crystal  case  functional  remark  result
the reaction Ir(C2H4)2(Cp)* → Ir(C2H4)2* + (Cp)* on Ir(100)  -  harmonic transition-state theory on RPBE//rev-vdW-DF2  DFT didn't follow the whole path  200 °C forward rate constant, log10(k/s⁻¹) 10.6; 300 °C forward rate constant, log10(k/s⁻¹) 10.9; 400 °C forward rate constant, log10(k/s⁻¹) 11.1; log10 of the reaction probability per gas-surface collision at 300 °C -7.5
Mo(C6H6)(ads) → Mo(ads) + C6H6(ads) on Mo(110)  -  harmonic transition-state theory on RPBE//rev-vdW-DF2  an adsorbate's ring lies on the surface, and has nearly left its metal  200 °C forward rate constant, log10(k/s⁻¹) 9.5; 300 °C forward rate constant, log10(k/s⁻¹) 10.1; 400 °C forward rate constant, log10(k/s⁻¹) 10.6
the reaction CH3CH2OH* → CH3CH2O* + H* on Ru(0001) precovered with 0.6 cymene per nm²  1.59 nm² cell, cymene: p-cymene  harmonic transition-state theory on optB88-vdW//rev-vdW-DF2  the same calculation in rev-vdW-DF2 missed its lab check on clean surfaces' barriers  200 °C forward rate constant, log10(k/s⁻¹) 9.1; 300 °C forward rate constant, log10(k/s⁻¹) 9.8; 400 °C forward rate constant, log10(k/s⁻¹) 10.3; log10 of the reverse rate constant in s⁻¹ at 300 °C, per site at unit coverages 3.5
the reaction Rh(CH2CHCHCH2)(Cp)* + H* → Rh(CH2CHCHCH2)* + CpH* on Rh(100)  -  harmonic transition-state theory on r2SCAN+rVV10//rev-vdW-DF2  the same calculation in rev-vdW-DF2 missed its lab check on barriers; an adsorbate's ring lies on the surface, and has nearly left its metal; the saddle is only one stage's, and another may be higher; DFT didn't follow the whole path  log10 of the forward rate coefficient in s⁻¹ per surface site at 200 °C, for unit coverages of the reactants 0.5; log10 of the forward rate coefficient in s⁻¹ per surface site at 300 °C, for unit coverages of the reactants 2.6; log10 of the forward rate coefficient in s⁻¹ per surface site at 400 °C, for unit coverages of the reactants 4.2
reaction Si2Cl6* → 2 SiCl3* on Si-terminated C54-TiSi2(111) precovered with 3.3 (Cp) per nm²  1.82 nm² cell  harmonic transition-state theory on r2SCAN+rVV10//rev-vdW-DF2  the same calculation in rev-vdW-DF2 missed its lab check on clean surfaces' barriers; only an estimate, as no saddle converged; may be too fast, as any rise to the separated fragments isn't counted  200 °C forward rate constant, log10(k/s⁻¹) -12.9; 300 °C forward rate constant, log10(k/s⁻¹) -8.1; 400 °C forward rate constant, log10(k/s⁻¹) -4.7; log10 of the reactive sticking coefficient at 300 °C, neglecting site blocking by the layer -20.4
CH3CH(CH2)CH3(ads) → CH3C(CH2)CH3(ads) + H(ads) on RuAl(110) with mixed Al/Ru termination  -  harmonic transition-state theory on RPBE//rev-vdW-DF2  -  200 °C forward rate constant, log10(k/s⁻¹) 12.5; 300 °C forward rate constant, log10(k/s⁻¹) 12.6; 400 °C forward rate constant, log10(k/s⁻¹) 12.7; log10 of the reverse rate constant in s⁻¹ at 300 °C, per site at unit coverages 8.7
SiH2I2(ads) → SiHI2(ads) + H(ads) on Si-terminated tetragonal MoSi2(112), C6H6-precovered at 1.8 nm⁻²  1.65 nm² cell  harmonic transition-state theory on r2SCAN+rVV10//rev-vdW-DF2  the same calculation in rev-vdW-DF2 missed its lab check on clean surfaces' barriers  200 °C forward rate constant, log10(k/s⁻¹) 8.9; 300 °C forward rate constant, log10(k/s⁻¹) 9.5; 400 °C forward rate constant, log10(k/s⁻¹) 9.9; log10 of the reactive sticking coefficient at 300 °C, neglecting site blocking by the layer -1.5
the reaction Zr(CH3)(Cp)* → Zr(CH3)* + (Cp)* on Al-terminated D023-ZrAl3(110)  -  harmonic transition-state theory on optB88-vdW//rev-vdW-DF2  the same calculation in rev-vdW-DF2 missed its lab check on barriers  200 °C forward rate constant, log10(k/s⁻¹) -9.8; 300 °C forward rate constant, log10(k/s⁻¹) -5.6; 400 °C forward rate constant, log10(k/s⁻¹) -2.6; log10 of the reverse rate constant in s⁻¹ at 300 °C, per site at unit coverages 4.4